- the reaction Ir(EtCp)(chd)(g) + 3/4 O2(g) → Ir(s) + cyclo[C(CHCH3)CHCHCHCH](g) + C6H6(g) + 3/2 H2O(g), chd: 1,3-cyclohexadiene: optB88-vdW//rev-vdW-DF2 (remark: this method missed its lab check, putting depositions too far uphill) ΔE_el for the reaction -3.28 eV, free energy change of the reaction at 200 °C, 1 bar of each gas -4.78 eV, free energy change of the reaction at 300 °C, 1 bar of each gas -5.08 eV, free energy change of the reaction at 400 °C, 1 bar of each gas -5.37 eV
- the reaction Ni(acac)2(g) + 16 H2O(g) → Ni(s) + 10 CO2(g) + 23 H2(g), acac: acetylacetonate: optB88-vdW//rev-vdW-DF2 (remark: this method missed its lab check, putting depositions too far uphill) ΔE_el for the reaction 7.93 eV, free energy change of the reaction at 200 °C, 1 bar of each gas -4.74 eV, free energy change of the reaction at 300 °C, 1 bar of each gas -6.50 eV, free energy change of the reaction at 400 °C, 1 bar of each gas -8.33 eV
- reaction Co(acac)2(g) + 16 H2O(g) → Co(s) + 10 CO2(g) + 23 H2(g), acac: acetylacetonate: rev-vdW-DF2 (remark: this method missed its lab check, putting depositions too far uphill) ΔE_el for the reaction 8.45 eV, free energy change of the reaction at 200 °C, 1 bar of each gas -4.22 eV, free energy change of the reaction at 300 °C, 1 bar of each gas -5.98 eV, free energy change of the reaction at 400 °C, 1 bar of each gas -7.81 eV
- reaction 2 WOF4(g) + 3/4 Si2H6(g) → W(s) + WO2F2(g) + 3/2 SiF4(g) + 9/4 H2(g): r2SCAN+rVV10//rev-vdW-DF2 (remark: this method missed its lab check, putting depositions too far uphill) ΔE_el for the reaction -4.77 eV, free energy change of the reaction at 200 °C, 1 bar of each gas -5.78 eV, free energy change of the reaction at 300 °C, 1 bar of each gas -5.97 eV, free energy change of the reaction at 400 °C, 1 bar of each gas -6.17 eV